Calculated properties

Calculations on ZnNb3Se6 in P6322 with r2SCAN yield a shear modulus μ of 39 GPa and a tensile modulus of 99 GPa.
With r2SCAN, we obtain for the (112) face of MnFeGa2 in I4/mmm, no. 139 a surface energy of 1.2 J/m2.
With r²SCAN, Reuss's bound at 300 K, we obtain for Nb4Ni4Si7 in I4/mmm, no. 139 a bulk modulus in the Reuss approximation at T = 300 K from the r2SCAN meta-GGA of 202.4 GPa.
In the lab, FeAl2O4 (hercinite, Fd-3m) shows a bulk modulus of 210.3 GPa (adiabatic). Calculations on FeAl2O4 in I41/amd, no. 141 with r²SCAN+U yield a B0 of 206 GPa.
Calculations on the (102) surface of YSbTe in Pnma with r²SCAN+rVV10 (remark: may be polar) yield a surface energy of 0.8 J/m2.
Calculations on Ga2SiS in I-42d, no. 122 with r2SCAN yield a density of 3.85 g/cm3, a decomposition energy ΔEd (compound minus competing phases) of 51 meV atom⁻¹ and a crystal binding energy relative to isolated atoms of 3.66 eV/atom.
Calculations on HgPb7 in Fm-3m, no. 225 with r2SCAN yield a hyperbolic window width ΔE of 0.00 eV, a C* of 3, a lightness index L* of 88, a CIELAB a* of 1, a color coordinate b* of -3 and a smallest eigenvalue of the plasma frequency tensor of 6.06 eV.
Calculations on LaGeBi in Cmcm, no. 63 (wavelength: 633, thickness: 10) with r2SCAN yield a color coordinate b* of 1, a C* of 3, a solar-weighted absorptance of a planar surface of 42 %, a visible light transmission (VLT) at 10 nm film thickness of 31 %, a hyperbolic window width ΔE of 0.27 eV and an absolute reflectance anisotropy between polarizations at 633 nm of 11 points.
With r2SCAN, we obtain for Fe7Co2 in P-3m1, no. 164 a total magnetic moment per atom of 2.5 Bohr magnetons per atom.
With G0W0 from r²SCAN (with r²SCAN's spin-orbit coupling added), we obtain for Ga2Te5 in I4/m, no. 87 a theoretical direct bandgap Eg,dir (G0W0 with SOC) of 1.60 eV and a theoretical Eg,dir − Eg (G0W0+SOC) of 0.03 eV.
Calculations on CaGaGe in P63/mmc, no. 194 with r2SCAN yield an electrical resistivity of a square nanowire 8 nm wide at 300 K (r2SCAN, with any SOC correction) of 95.8 μΩ cm, a Drude momentum relaxation time of electrons at 300 K in r2SCAN, with any spin-orbit coupling correction included of 9.0 fs, a r2SCAN Ziman electron-phonon resistivity at 77 K, SOC-corrected where applicable of 21.43 μΩ cm, a Drude plasma frequency from r2SCAN, SOC-corrected where applicable of 2.24 eV, a temperature coefficient of the phonon-limited resistivity at 300 K (r2SCAN, with any spin-orbit correction) of 0.349 % per K and a ratio of the largest to the smallest principal resistivity of 1.91.
With HSE06, we obtain for Li2Zr12O25 in P1 (remark: without LO-TO splitting) a top zone-centre optical mode of 908 1/cm.